Zr6AlP2 [P-62m] by r2SCAN -> absorption of a small sphere in water (400 to 700 nm) 16 μm²/μm³, absorption of a small sphere in water (700 to 1350 nm) 3.2 μm²/μm³
triclinic Mg(H₂PO₄)₂·4H₂O [P-1, No. 2] by r2SCAN+rVV10 shifted to the HSE06 gap -> onset of direct absorption at 1 per μm 8.11 eV, theoretical onset above band gap 0.52 eV, onset of direct absorption at 10 per μm 9.27 eV, direct absorption at 589 nm 0.00 per μm, efficiency of an ideal solar cell 0.5 μm thick by direct absorption 0.0 %
tetragonal ZrCo₂SiB [I4mm, No. 107] by r2SCAN -> interband ε2 (3 eV) 12, interband ε2 (5 eV) 9.4
monoclinic BaPdNpTe₃ [P2₁/m, No. 11] by r2SCAN+rVV10 -> field gradient Vzz (Ba) 2.56 ×10²¹ V/m², field gradient's asymmetry (Ba) 0.22, quadrupole coupling size (Ba) 14.6 MHz, highest NQR line (Ba) 7.35 MHz, field gradient Vzz (Pd) -8.37 ×10²¹ V/m², field gradient's asymmetry (Pd) 0.95
monoclinic Sr₂CaIrO₆ [P2₁/c, No. 14] by r2SCAN -> electron mass (along b) 0.73 m_e, electron mass (along a) 0.92 m_e, electron mass (normal to the ab plane) 22 m_e
tetragonal ScTa₄Mn₅ [P4/mmm, No. 123] by r2SCAN -> field gradient Vzz (Sc) -1.55 ×10²¹ V/m², field gradient's asymmetry (Sc) 0.00, quadrupole coupling size (Sc) 8.27 MHz, highest NQR line (Sc) 1.77 MHz
monoclinic Sr₃Ca₂Au₂ [C2/m, No. 12] by r2SCAN -> mean Bader basin volume (Sr) 27.9 Å³, mean Bader basin volume (Ca) 26.4 Å³, mean Bader basin volume (Au) 58.5 Å³
orthorhombic Cs₅NbS₄F₂ [Amm2, No. 38] by r2SCAN+rVV10 shifted to the HSE06 gap -> refractive index at long wavelengths 1.85, electronic permittivity 3.42, refractive index at 589 nm 1.93, birefringence at long wavelengths 0.015, birefringence at 589 nm 0.016, Abbe number 14
rhombohedral Cs₂NaGa₃F₁₂ [R-3m, No. 166] by r2SCAN -> hole mass (in the ab plane) 20 m_e, hole mass (along c) 5.6 m_e
triclinic Na₂CuHgCl₆ [P1, No. 1] by r2SCAN+U+rVV10 -> largest spin moment within a sphere 0.58 μB
orthorhombic SrNb₂S₄ [Pbcm, No. 57] by r2SCAN -> shear modulus 44.7 GPa, Young's modulus 114 GPa, Poisson ratio 0.27, density 4.50 g/cm³, hydrostatic bulk modulus 83.0 GPa, universal anisotropy index 0.59
tetragonal Hf₁₀VSnSb₄ [I422, No. 97] by r2SCAN -> magnetic moment 0.00 μB/atom
tetragonal SmOs₂Si₂ [I4/mmm, No. 139] by r2SCAN -> shear modulus 94.4 GPa, Young's modulus 238 GPa, Poisson ratio 0.26, density 11.4 g/cm³, hydrostatic bulk modulus 166 GPa, universal anisotropy index 0.16
monoclinic AgPdSe₄ [P2/m, No. 10] by r2SCAN -> interband ε2 (0.5 eV) 19, interband ε2 (0.75 eV) 20, interband ε2 (1 eV) 29, interband ε2 (1.25 eV) 26, interband ε2 (1.5 eV) 19, interband ε2 (2 eV) 15
KCeSiSe4 [P21] by r2SCAN+rVV10 -> mean Bader charge (K) 0.84 e, mean Bader charge (Ce) 1.83 e, mean Bader charge (Si) 2.25 e, mean Bader charge (Se) -1.23 e
monoclinic HoNbO₄ [C2/c, No. 15] by r2SCAN -> elastic constant (C46) -0.9 GPa